We ran PBEsol in Quantum ESPRESSO on r2SCAN+rVV10 geometries on a Pca2_1 ZrO2(001) ferroelectric capacitor with Co-terminated CoSi2(001) electrodes under short-circuit boundary conditions (film thickness 8 cation planes, fluorite-structured CoSi2 strained in-plane to match the film, atomically sharp interfaces, single-domain state, P measured from cubic fluorite) (remark: the same calculation in HSE06 missed its lab check) and found that its electron barrier height for polarization directed away from the interface is 1.10 eV, its Schottky barrier for electrons ΦBn (P toward the contact) is 2.53 eV and its hole injection barrier at the electrode to which the polarization points is 1.34 eV.
We ran optB86b-vdW on r2SCAN geometries on an Au substitutional on Nb in niobium carbide (Fm-3m) (rich limits from the elemental reference phases or the onset of spontaneous vacancy formation, neglecting secondary compound phases) (remark: not checked against measurements) and found that its dissolution energy of Au from bulk Au (Nb-rich) is 5.56 eV and its dissolution energy of Au from bulk Au (C-rich) is 5.43 eV.
We ran r²SCAN on an In atom (neighbours O at 2.11, 2.12 and 2.18 Å; nearest metal Zn at 2.85 Å; 1.72 Å from the defect) with the most spin in its sphere at an O vacancy with one H 2.7 Å away (charge 0; as H on metal; the missing O was bonded to 1 In and 2 Zn; the metals nearest to the vacant site are In at 1.7 Å, Zn at 2.2 Å, Zn at 2.5 Å, Zn at 2.6 Å and Zn at 3.1 Å) in amorphous In-Zn-O with In:Zn = 1:5 (remark: not checked against measurements; a learned potential made the glass; this method's Ga and In couplings were 30 to 70% too small in two measured radicals; the isotropic part lacks core polarization; this form is never the stable one in HSE06) and found that its isotropic part of the ¹¹⁵In hyperfine tensor is 4153 MHz, its ¹¹⁵In hyperfine interaction along the principal axis of weakest coupling is 4053 MHz, its A_mid(¹¹⁵In) (hyperfine principal value of intermediate magnitude) is 4054 MHz and its largest-magnitude principal value of the ¹¹⁵In hyperfine tensor is 4352 MHz.
When the gas-phase protolysis Ru(C2H5)Cp(CO)2 + HBr → RuCpBr(CO)2 + C2H6 is calculated with ωB97X-D3(BJ), the TS entropy at 298 K and 1 bar relative to separated reactants (singlet pathway, step 2 of 2) is -135.5 J/(mol K) and the ZPE(TS) − ΣZPE(separated reactants) for step 2 of 2 on the singlet path is 10.9 kJ mol⁻¹.